DFT results

* 4H-carborundum (space group No. 186), Ti_Si-S_C, 4H phase, defect charge +1, point group Cs but approximately C3v: r²SCAN interatomic distance d_S–Si from the defect S, averaged over 3 adjacent Si atoms 2.174 Å, total magnetic moment (spin contribution) 1 Bohr magnetons